First-principles data

With HSE06, we obtain for Si₀.₈₃Ta₀.₁₇O₁.₇₃N₀.₂₄ glass (remark: a learned potential made the glass) a theoretical bandgap with tail states of 3.810 eV.